First-principles data

## Mn2FePtNi8 in Cm, -0.8% biaxial strain in the (100) plane
PBEsol results
D(E) averaged from about 0.4 eV below to about 0.4 eV above E<sub>F</sub>: 0.901 states/eV per atom
spin polarization near the Fermi level: -3.55 %
maximum spin magnetic moment on a single atom: 3.191 Bohr magnetons
strain energy: 1.906 meV atom⁻¹
mean in-plane stress σ<sub>∥</sub> (positive = tensile): -3.386 GPa

## Ru4PtRh3Co6 in Pm
PBEsol results
mean bond length between the Pt site and its 12 nearest neighbours: 2.650 Å

## ordered Sn<sub>0.375</sub>Ge<sub>0.625</sub>S in Cm, No. 8
PBEsol results
volume: 20.8 Å³/atom

## F<sub>6</sub>Ni<sub>2</sub>Pb in P-31m, No. 162
PBEsol results
volume: 13.9 Å³/atom